- PbSb4Te7 (No. 164): hybrid DFT (HSE06) calculated bandgap energy 0.33 eV
- alpha-dibismuth trimolybdenum dodecaoxide: DFT (r2SCAN) formation enthalpy -1.91 eV atom⁻¹
- Co-Pt compound Co13Pt3 (No. 187), Ne_i center: DFT (r2SCAN) binding energy of a single interstitial Ne atom -6.12 eV, V(host + one Ne atom) − V(host) 19.3 Å3, total magnetic moment of the cell with one extra Ne atom relative to the pristine cell 0.45 Bohr magnetons
- Heusler GaHfNi2: r2SCAN+rVV10 crystal elongation from the Wulff construction 1, flatness of the Wulff polyhedron 1, weighted surface energy γ̄ (Wulff shape) 2.115 J m⁻², 5 nm particle formation energy -0.336 eV atom⁻¹, sphericity of the Wulff shape 0.93
- Ba-Mg-Ag compound BaMg9Ag2 (No. 141), (110) slab: DFT (r2SCAN) electron work function 3.13 eV
- HgIn2S4 (Fd-3m): r2SCAN+rVV10 bulk modulus B0 76 GPa
- Tb2PtZn (P21/m), (111) surface: DFT (r2SCAN) surface energy 1.11 J m⁻²
- ordered Ge0.5Si0.5S2 (No. 82), P_S center: the study of a defect (r2SCAN, against HSE06's band edges) defect formation energy E_f (EF at midgap, most favorable chemical potentials) 1.41 eV